Simulation summary

With r²SCAN+rVV10, we obtain for the etch step (*O)3Si(OH) + HF(g) + H2O(g) → (*O)2SiF(OH) + *OH + H2O(g) (HF breaking the Si-O back bond, with H2O as the proton's relay) on amorphous SiO2 with 1.4 free OH per nm² (at the Si that starts bonded to O at 1.62, O at 1.63, O at 1.65 and O at 1.66 Å, whose 1.66 Å bond breaks, 1.45 nm² cell) (remark: this method missed its lab check on barriers; a lower adsorbed state, with the proton already passed, may exist; one patch of a glass that a learned potential made; one site of one small amorphous model; the surface is metastable, as it has a lower form) an activation energy from the adsorbed state of 0.45 eV.